* decomposition of adsorbed Ru(CH2CHCHCH2)(CO)3 to adsorbed Ru(CO)3 and adsorbed CH2CHCHCH2 on the Ru(0001) surface: rev-vdW-DF2 Ru-C distance in the transition state (breaking bond) 2.33 Å, magnitude of the transition state's imaginary frequency (rigid slab) 128 cm-1, net Bader charge on the adsorbate in the transition state -1.19 e, zero-point correction to the forward barrier -0.02 eV